| compound | symmetry | system | theory | coherence fraction κ_C/κ_L at 300 K (MLIP, BTE) [%] | MLIP-BTE ratio of four-phonon to total scattering for heat-conducting modes at T = 300 K [%] | phonon MFP at 50% of cumulative κ_L at 300 K from the Boltzmann transport equation with an MLIP [nm] | BTE-calculated a-axis lattice thermal conductivity κ_L at T = 300 K using a machine learning potential (MLP) [W/(m·K)] | lattice thermal conductivity along the b axis at 300 K from the Boltzmann transport equation with a machine-learning potential [W/(m·K)] | phonon thermal conductivity along the c axis at 300 K from the BTE with an ML potential [W/(m·K)] |
|---|---|---|---|---|---|---|---|---|---|
| ordered Mg0.5Zn0.5F2 | Cmmm, #65 | temperature: 300 | Boltzmann equation in PET-MAD, on a structure that the potential relaxed and DFT didn't | 4.00 | 10.0 | 12.7 | 8.38 | 8.30 | 13.92 |